First-principles data

When PrBO3 [C2/c] is calculated with DFT-HSE06 (remark: 4f moments left out), the magnetic moment is 0.0 μB/atom.

We ran r2SCAN+rVV10 on Pr2O2Te [I4/mmm] (remark: 4f moments left out) and found that its magnetic moment is 0.0 μB/atom.

When cubic TaVMn2 [Fm-3m] is calculated with DFT-r2SCAN, the magnetic moment is 0.0 μB/atom.

When monoclinic Mg3Nb2O8 [C2/m] is calculated with DFT-r2SCAN, the magnetic moment is 0.0 μB/atom.

When monoclinic BNH [Cm] is calculated with r2SCAN+D4, the magnetic moment is 0.0 μB/atom.

We ran r2SCAN+U on cubic MgMo2O4 [Fd-3m] and found that its magnetic moment is 0.0 μB/atom.

When hexagonal NbTe2 (niobium(IV) telluride) [P63/mmc] is calculated with r2SCAN+D4 (remark: the magnetic order is undecided), the magnetic moment is 0.0 μB/atom.

We ran DFT-r2SCAN on orthorhombic PtGeO4 [Fdd2] and found that its magnetic moment is 0.0 μB/atom.

We ran DFT-r2SCAN on hexagonal TlYO3 [P63cm] and found that its magnetic moment is 0.0 μB/atom.

When tetragonal Pd2PtAl6 [P4/mmm] is calculated with DFT-r2SCAN, the magnetic moment is 0.0 μB/atom.

When cubic Hf2ReCu [Fm-3m] is calculated with DFT-r2SCAN, the magnetic moment is 0.0 μB/atom.

When trigonal LaOSe [P-3m1] is calculated with r2SCAN+rVV10, the magnetic moment is 0.0 μB/atom.

We ran DFT-r2SCAN on monoclinic YbRu2Ir2Sb12 [C2/m] and found that its magnetic moment is 0.0 μB/atom.

We ran DFT-r2SCAN on tetragonal Y2Ir3Ge5 [P4/mnc] and found that its magnetic moment is 0.0 μB/atom.

We ran DFT-r2SCAN on NbGe [Cmcm] and found that its magnetic moment is 0.0 μB/atom.

We ran DFT-r2SCAN on monoclinic YCu3Sc2S6 [P2/m] and found that its magnetic moment is 0.0 μB/atom.

When MgCo6Ge2Si4 [P6/mmm] is calculated with DFT-PBEsol, the magnetic moment is 0.0 μB/atom.

We ran DFT-HSE06 on triclinic Ge2Po3O10 [P-1] and found that its magnetic moment is 0.0 μB/atom.

When hexagonal Mg3VS4 [P-6m2] is calculated with r2SCAN+rVV10, the magnetic moment is 0.0 μB/atom.

We ran DFT-r2SCAN on Cu12Al17 [I-43m] and found that its magnetic moment is 0.0 μB/atom.

When NaGeN [P63mc] is calculated with DFT-r2SCAN, the magnetic moment is 0.0 μB/atom.

When trigonal Ba2Mg4BiSb3 [P-3m1] is calculated with DFT-r2SCAN, the magnetic moment is 0.0 μB/atom.

We ran DFT-r2SCAN on cubic CeNiPb [F-43m] and found that its magnetic moment is 0.0 μB/atom.

When rhombohedral SnP2O6 (stannous metaphosphate) [R-3] is calculated with DFT-r2SCAN, the magnetic moment is 0.0 μB/atom.

When LaZnO [R-3m] is calculated with DFT-r2SCAN, the magnetic moment is 0.0 μB/atom.

When Li5Lu3HfPt12Be51 [Pmm2] is calculated with DFT-r2SCAN, the magnetic moment is 0.0 μB/atom.

When tetragonal SrCa2PbSe3S [P4/mmm] is calculated with DFT-r2SCAN, the magnetic moment is 0.0 μB/atom.

When orthorhombic RbCu3Sc2Te5 [Cmcm] is calculated with DFT-r2SCAN, the magnetic moment is 0.0 μB/atom.

We ran DFT-r2SCAN on trigonal Sc9Al3O2 [P-3m1] and found that its magnetic moment is 0.3 μB/atom.

We ran DFT-r2SCAN on hexagonal HfCoSn [P-62m] and found that its magnetic moment is 0.0 μB/atom.

We ran rev-vdW-DF2 on cubic (NH4)2HfBr6 [Fm-3m] and found that its magnetic moment is 0.0 μB/atom.

When triclinic PbThMo10Re2Se6S10 [P-1] is calculated with DFT-r2SCAN, the magnetic moment is 0.0 μB/atom.